Compound; Space group; Case; Method; Remark; Result
H/Ge(100)-(2×1) with H-Ge-Ge-H dimers; -; "etch step (*Ge)GeH3 + *Ge-H → *Ge + *Ge + GeH4(g) (GeH4 leaving, with a neighbour's H; once the site has reacted with 2 H2), A_cell = 1.28 nm²"; HSE06-D3(BJ)//r2SCAN+rVV10; "not checked against measurements; the atom is taken from another neighbour than the equation's"; reaction energy (to the separated products, at the best site found) 1.49 eV
polar orthorhombic HfO₂ with Sn substituting for 6.25% of the cations; -; lattice-matched to the polar phase's (001) plane under -2% biaxial strain, own minimum-energy orientation, cation disorder from a single Hf₃₀Sn₂O₆₄ SQS; r2SCAN+rVV10; not checked against measurements; "shortest lattice parameter of the pseudocubic cell 4.915 angstrom; bpc (apc ≤ bpc ≤ cpc) 5.130 angstrom; maximum pseudocubic lattice parameter 5.253 angstrom"
the aqueous equilibrium [Hf(C3H2O4)(OH)4]²⁻ + C3H4O4 ⇌ [Hf(C3H2O4)2(OH)2]²⁻ + 2 H2O; -; ligand, in any protonation state: malonate; r2SCAN-D4/SMD//B3LYP-D4 with no outer waters; not checked against measurements, and ωB97M-V/SMD's mean absolute error on binding constants is 9.3 log units; logarithm of the equilibrium constant (log_10 K) at 25 °C 15.1
3C-SiC; -; Be incorporated on the Si sublattice (Be_Si), 3C polytype, charge 0, spin 1, about C2v symmetry; HSE06 hybrid DFT; -; "spin population summed over all Be atoms 0.14 electrons; spin population summed over all C atoms 1.78 electrons; spin population summed over all Si atoms 0.08 electrons"
rearranged form of bare β-Ga2O3(010), then modified (O replaced by 2 Cl: 0.7 per nm²); -; recoil ejection of GaCl from the surface, E_kick = 10.31 eV away from the surface along its normal, on GaCl as a whole incl. bridging ligands, single run, 3 Ga-O and 1 Cl-Ga anchoring bonds, Ga 0.93 Å below the topmost atom, 1.37 nm² cell, 0 K, fragment tracked as kicked atoms with attached ligands, dissociated ones removed; r2SCAN molecular dynamics; -; "KE_⊥ of the departing fragment at 13.49 fs 8.61 eV; KE_⊥ of the departing fragment at 26.52 fs 6.22 eV; KE_⊥ of the departing fragment at 42.05 fs 4.03 eV; KE_⊥ of the departing fragment at 62.44 fs 3.03 eV; KE_⊥ of the departing fragment at 85.98 fs 2.06 eV; KE_⊥ of the departing fragment at 112.21 fs 1.63 eV"
in-plane Mo diffusion along the coincidence interface between Rh(111) and Si-terminated 3C-SiC(111); -; 4:3 supercell match, relative rotation 30°, with the strain (0.7% and 0.7%) applied to SiC; RPBE; "the same calculation in r2SCAN missed its lab check; an idealized interface"; "migration energy of the Mo–vacancy pair on Rh sites along [1̄01] 2.04 eV; migration energy of the Mo–vacancy pair on Rh sites along [12̄1] 2.04 eV"
reaction Co(CH3CH(CH2)NC(CH3)NCH(CH3)CH3)* → Co* + CH3CH(CH2)NC(CH3)NCH(CH3)CH3* on Co/Si-terminated CoSi(100) precovered with 15.4 Si per nm²; -; slab cell with a surface area of 1.56 nm²; r2SCAN+rVV10//rev-vdW-DF2; "the same calculation in rev-vdW-DF2 missed its lab check on clean surfaces' barriers; the surface itself rearranges; the layer rearranges into a lower form than its reference; an adsorbed state may be short-lived; the layer is metastable; the slab's lower magnetic state isn't used"; reverse activation barrier from the separately adsorbed products 1.55 eV
a single Co adatom at a B step (with a triangular microfacet) of Ni(111); -; -; transition-state theory on RPBE; "the same calculation in r2SCAN+rVV10 missed its lab check on barriers; the adatom is metastable, as it's lower once it enters or rearranges the surface; only a scale, as the barrier is under 3 kT"; "per-path rate constant for adatom hopping on the terrace at 250 °C 2.6e+11 s⁻¹; per-path rate constant for adatom hopping on the terrace at 400 °C 4.3e+11 s⁻¹"
ZnTe; -; vacancy–N defect pair (v_Te–N_Te), global-minimum configuration found for each charge state; DD-r2SCAN; not checked against measurements; "lowest principal value of the force dipole tensor at defect charge q = +1, Fermi level at the top of the valence band (positive when it dilates the crystal) -9.0 eV; P2 (principal elastic dipole components ordered P1 ≤ P2 ≤ P3, positive = expansive), q = +1, EF = E_VBM -8.3 eV; highest elastic dipole principal value for the defect with charge +1, Fermi level at the top of the valence band (expansion positive) -4.0 eV"
ordered Hf₀.₅Zr₀.₅O₂; #7; H–La defect pair (Hᵢ–La_Zr), polar orthorhombic phase, Hf and Zr in alternate (001) planes, charge -1, spin 1/2, about C1 symmetry, nucleus: Hf with 7 O at 2.06 to 2.23 Å, 3.37 Å from the atom with the most spin; DD-PBE0 on HSE06 geometries; this charge is never the stable one; Voronoi atomic spin population ρ 0.022 electrons
cubic InP; #216; Cu dopant on the In sublattice at the P-core Lomer dislocation (pure edge), Burgers vector 1/2⟨110⟩, line along ⟨110⟩, glide plane (001), core structure: 5/7 ring, one defect per 16.7 Å of line; HSE06 on r2SCAN geometries; "the same calculation in r2SCAN missed its lab check in Si; includes the potential of a charged line, which depends on the cell; the crystal between the cell's cores is strongly sheared"; "Eb to the dislocation (Eb > 0 attractive), EF at midgap, q_core = -1, q_bulk = -2 1.08 eV; segregation energy to the dislocation for charge state -1, sign chosen so that positive means attraction 1.10 eV; segregation energy to the dislocation for charge state -2, sign chosen so that positive means attraction 0.82 eV"
Cr at the coincidence interface of Ir(111) with Ti-terminated TiN(111); -; one solute atom per 1.02 nm², matched at 16:13 surface cells, rotated by 13.9°, TiN strained by 0.8% and 0.8%; r2SCAN meta-GGA; "not checked against measurements; an idealized interface, with no sites tried inside the TiN"; minimum segregation energy over all sites, relative to a substitutional site in bulk Ir (negative if bound) 0.13 eV
AlN; -; Zn–Zn defect pair (Zn_Al–Zn_Al), charge 0, spin 1, about Cs symmetry, nucleus: N with 3 Al at 1.90 Å and 1 Zn at 2.30 Å, 3.16 Å from the atom with the most spin; DD-PBE0 on HSE06 geometries; sensitive to the k-mesh; "isotropic hyperfine parameter A_iso of ¹⁴N 9.64 MHz; axial part b of the ¹⁴N hyperfine interaction (A∥ = a_iso + 2b) 15.5 MHz; CQ(¹⁴N) 5.42 MHz; Voronoi atomic spin population ρ 0.654 electrons"
amorphous In-Ga-Zn-O (In:Ga:Zn = 3:1:1); -; "O atom (bonded to 4 In; 3.28 Å from the defect) at interstitial H (charge -1; as a hydroxyl; nearest metals Zn at 2.4 Å, Zn at 2.7 Å, In at 2.7 Å, In at 2.9 Å and In at 2.9 Å)"; r2SCAN meta-GGA; "not checked against measurements; a learned potential made the glass; metals trap two of the electrons, and in HSE06 such forms are almost never as stable as charge +1; includes a lasting rearrangement of the glass; without the cell's charged background, about 0.2 eV higher per unit of positive charge; with the core hole its sign may differ"; "initial-state contribution to the O 1s binding energy shift from the average over O atoms in the defect-free film 0.53 eV; defect-induced initial-state shift in the O 1s binding energy of the same atom 0.37 eV"
amorphous SrTiO3; -; reaction Sr-O + H2 → Sr-H + H-O of one molecule with one Sr-O bond, at one 2.55 Å bond picked for a low transition state, with the attacked Sr bonded to 8 O, and the leaving O to 2 Ti and 2 Sr at angles of 99°, 118° and 155° to the bond; PBE0-D3(BJ) on r2SCAN+rVV10 geometries; "barely checked against measurements; a learned potential made the glass; other bonds change too; probably about 0.2 eV too low, to judge by coupled cluster on molecules; the search is unsure in glasses with a metal; reducing the cations instead may be far more favourable; the attacked bond doesn't fully break"; "E(TS) − E(free molecule) − E(empty glass) 0.34 eV; ΔE‡ relative to the molecule's lowest minimum beside the bond 0.15 eV"
clean Ru(0001) surface; -; Ni atom (bonded to 4 C, and to 3 Ru of the surface) of intact adsorbed NiCp2, adsorbed at a surface density of 0.99 × 10¹⁴ per cm²; RPBE ΔSCF on r2SCAN+rVV10 geometries; "not checked against measurements; partly dissociated, with a bond stretched by over 18%; less sure for a transition metal in a compound"; EB(Ni 2p3/2) + Φ(adsorbate-free surface) − EB(Ni 2p3/2 of Ni bonded to 4 C in gas-phase Ni(CO)₄) -4.22 eV